Simulation summary

Crystal	Space group	System	Theory	Remark	Formation energy [eV/atom]
SbB₂N₃	P3m1	-	DFT (LDA)	doubtful: it includes the strain energy of another functional's geometry	-0.1
HfSn₂S₆	-	2D sheet	DFT (PBE)	-	-0.8
W₂V₂S₇Te	P3m1	-	DFT (LDA)	doubtful: it includes the strain energy of another functional's geometry	-0.9
PrFe2Se4	Cccm	-	DFT (PBE)	-	-1.0
BaPI	Cc	-	SevenNet-l3i5 (machine-learned potential)	-	-0.8
YSc₂AlN₄	I4̄m2	-	DFT (PBEsol)	-	-1.7
Sr₂HfTiO₆	I4/m	-	DFT (r2SCAN)	doubtful: it includes the strain energy of another functional's geometry	-3.6
Ge₆SiO₈	P6₃mc	-	DFT (PBE)	-	-1.4